First-principles data

1. the gas-phase reaction SnMe3(SH) → SnMe3 + SH: a collision-limit estimate on CCSD(T)//PBE0-D3(BJ) (remark: not checked against measurements) log10 of the upper limit to the high-pressure-limit rate constant (s⁻¹) at 200 °C -18.5, log10 of the upper limit to the high-pressure-limit rate constant (s⁻¹) at 300 °C -12.2, log10 of the upper limit to the high-pressure-limit rate constant (s⁻¹) at 400 °C -7.9